Simulation summary

[DFT (r2SCAN)] tetragonal Zn4AlAsS4 (I-4): bulk modulus = 72 GPa
[DFT (r2SCAN)] cubic CaPt (P213): volume = 21.7 Å³ per atom
[r2SCAN+rVV10] tetragonal PbCdBr4 (I41/a), (110) slab: surface energy = 0.25 J/m²
[r2SCAN+rVV10] tetragonal Pb15MoS16 (I4/mmm), (110) slab: surface energy = 0.40 J/m²